According to DFT-LDA, polar Pca2₁ ZrO₂ containing Sr on 6.25% of cation sites together with compensating O-site vacancies on 3.12% of O sites ((111) film at -2% biaxial strain, one quasi-random Zr30Sr2O62 cell) (remark: not checked against measurements) has a unit-cell dimension along the b axis of 5.026 Å and a lattice constant c of 5.074 Å.